Compound	Space group	Theory	Birefringence at 589 nm (if below the direct band gap)	Index of refraction at λ = 589 nm (if hν is below the direct bandgap)
Rb2OTe	P321, No. 150	r2SCAN with independent particles and HSE06's gap, at 589 nm	0.053	2.06
InSiP2N5	P2_12_12_1, No. 19	r2SCAN with independent particles and HSE06's gap, at 589 nm	0.099	2.41
SnWO4	P21/c	r2SCAN with independent particles and HSE06's gap, at 589 nm	0.179	2.46
Sn2O3	P21/c	r2SCAN with independent particles and HSE06's gap, at 589 nm	0.092	2.33
SnK2I4	C2/m, No. 12	r2SCAN+rVV10 with independent particles and HSE06's gap, at 589 nm	0.168	2.13
InBO2	P63/m	r2SCAN with independent particles and HSE06's gap, at 589 nm	1.391	2.37
CaCN2	R-3m, No. 166	r2SCAN+rVV10 with independent particles and HSE06's gap, at 589 nm	0.603	1.87
Rb3SnP3S8	Cmcm	r2SCAN with independent particles and HSE06's gap, at 589 nm	0.368	2.39